Simulation summary

Q: What does rev-vdW-DF2 give for Ta(HF)NF on N-terminated ε-TaN(10-11)?
A: The shortest Ta–N bond length between adsorbate and surface is 1.97 Å, the shortest Ta_ads–Ta_surf distance is 2.89 Å, the shortest N–Ta bond length between adsorbate and surface is 2.12 Å, the length of the longest Ta-F bond within the adsorbed species is 2.39 Å, the F–H bond length in the adsorbate is 1.02 Å and the Ta–N bond length in the adsorbate is 1.90 Å.